* Li2ThP2 [P-3m1]: r2SCAN meta-GGA mean electron mass 0.77 m_e
* AgMn(SeO4)2 [P-1]: r2SCAN meta-GGA mean electron mass 13.00 m_e
* ScMnAsO [P4/nmm]: r2SCAN meta-GGA mean electron mass 2.40 m_e
* Zn2As2O7 (zinc pyroarsenate) [C2/m]: r2SCAN meta-GGA mean electron mass 0.32 m_e